Simulation summary

We ran HSE06 on r2SCAN geometries on an O atom (bonded to 2 In, 1 Ga and 1 Zn; 3.98 Å from the defect) at interstitial H (charge -1; as a hydroxyl; nearest metals In at 2.6 Å, Ga at 2.6 Å, Ga at 3.1 Å, In at 3.3 Å and Ga at 3.4 Å) in low-density amorphous InGaZnO4 (5.53 g/cm³) (remark: such values missed their lab check; a learned potential made the glass; metals trap two of the electrons, and in HSE06 such forms are almost never as stable as charge +1) and found that its ¹⁷O C_Q is -2.21 MHz.